| Compound | Space group | System | Theory | Energy of the cheapest swap of Ge and Se [eV] |
|---|---|---|---|---|
| In2GeSe | I-42d | elements: Ge and Se | DFT-r2SCAN | 0.60 |